DFT results

* Bi2Cu5B4O14 [P-1]: r2SCAN meta-GGA m$_h$* (34° from b*) 2.5 m_e, hole effective mass at 35° from the normal to the bc plane 12 m_e, hole effective mass at 46° from the b axis 21 m_e